Simulation summary

Formula  Case  Theory  Remark  Highest zone-center phonon [cm-1]
antiperovskite tetracobalt nitride  (001) plane strained biaxially by +1.6%  DFT-r2SCAN  without LO-TO splitting  717